| Formula | Space group | Functional | Result |
|---|---|---|---|
| Ta5Nb4Rh2 | C2/m | r2SCAN | real part of the relative permittivity at 633 nm -10; imaginary relative permittivity (2nk) at 633 nm 29 |
| In2Zr2TiS6 | C2/m | r2SCAN | Vzz(In) -3.22 ×10²¹ V/m²; EFG asymmetry parameter η at the In site 0.24; abs(CQ) for In 60.2 MHz; max. NQR freq. (In) 9.98 MHz; Vzz(Zr) -2.00 ×10²¹ V/m²; EFG asymmetry parameter η at the Zr site 0.16 |
| Y8SiTe3Se3 | R-3m | r2SCAN+rVV10 | Te 5p PDOS per atom integrated over occupied states 4.5; occupied Te 5p band centre relative to EF -4.28 eV; Se 4p PDOS per atom integrated over occupied states 4.5; occupied Se 4p band centre relative to EF -5.20 eV |
| Ca2Co2Ge2C | C2/m | r2SCAN | average Bader volume of Ca 13.2 Å^3; average Bader volume of Co 14.6 Å^3; average Bader volume of Ge 23.1 Å^3; average Bader volume of C 14.3 Å^3 |